Calculated properties

According to HSE06, Ca₂Ag₃Au₅P₄ [Pm] (remark: doubtful: it includes the strain energy of another functional's geometry) has an energy of mixing from CaAg4P2 and CaAu4P2 in the P42/mnm structure of -21.42 meV/atom.